With PBEsol + defect scattering theory, we obtain for molybdenum disilicide (I4/mmm) (remark: not checked against measurements; this defect holds the excess only above a site fraction of about 3e-09 at 400 °C; only the initial slope, as a whole at.% may add far less; may not be converged with the cell's size; it's magnetic in only some functionals) a residual resistivity per at.% of excess Mo (dilute limit, with Mo on Si's site as the compensating defect) of 70.2 μΩ cm.